Calculated properties

MS2 run on SnSSe in C2, C2 order (remark: doubtful: it includes the strain energy of another functional's geometry) finished: energy relative to the I212121 ordering = 0.812 meV/atom